DFT results

a 6-atom Cu cluster on bare bixbyite In2O3(111), lowest form found, unreacted with the surface by rev-vdW-DF2 (remark: the same calculation in r2SCAN+rVV10 missed its lab check; rests on an intact structure that is metastable against reacting with the surface) -> dissociation energy into adsorbed 4-atom and 2-atom clusters 0.73 eV